Q: What does r²SCAN give for LiPtAl2 (space group Fm-3m)?
A: The L* is 69, the CIELAB a* (+ red, − green) is 48, the CIELAB yellow-blue coordinate b* is 26 and the chroma (C*ab) is 55.